First-principles data

Task: estimate the r²SCAN hyperfine tensors result for OV⁰ in 3C-SiC (1.13% ¹³C, 0.5% ²⁹Si) at strain ε = (−1%, −1%, 0%).
Answer: nuclear spin memories per defect 0.215